* GaI⁺ + I + 2e⁻ channel in electron ionization of gaseous GaI2: PBE0-D3(BJ)//ωB97X-D3(BJ) (remark: not checked against measurements) 0 K thermochemical threshold energy 10.22 eV
* clean (0001) surface of cobalt, acetylacetone (enol) adsorbed, supercell area 0.84 nm², p_gas = 10 Pa: transition-state theory on rev-vdW-DF2//r2SCAN+rVV10 (remark: this method missed its lab check on desorption) log10 of the equilibrium site occupancy (fraction of sites) by the intact molecule at 250 °C, neglecting reactions -5.3
* Al2O3 (amorphous, bare surface), Cl atom (in Cl3Hf; bonded to Hf, and to Al of the surface) of reacted HfCl4 (split into Cl3Hf (on Al and O) and Cl (on Al)), adsorbate coverage of 0.90 per nm²: r2SCAN on r2SCAN+rVV10 geometries (remark: one small patch, and a learned potential made the glass; other products may be lower) ground-state Bader charge of Cl -0.72 e, final-state Bader charge of Cl, including the core-hole charge 0.03 e, number of electrons gained by the adsorbate on core-hole formation from Bader analysis, which overestimates the charge transfer 0.18
* reaction Si2H6* → 2 SiH3* on Si-terminated tetragonal MoSi2(112) precovered with 7.3 O per nm², simulation cell of 1.24 nm² in the surface plane: r2SCAN+rVV10//rev-vdW-DF2 (remark: the same calculation in rev-vdW-DF2 missed its lab check on clean surfaces' barriers; the surface itself rearranges; the layer rearranges into a lower form than its reference; the layer has a lower arrangement that the search missed; counts from the reactant's rearranged layer; may include a further rebuilding of the surface; DFT didn't follow the whole path) forward barrier Ea,fwd, referenced to the adsorbed reactant 0.49 eV, reverse Ea relative to isolated adsorbed products 2.16 eV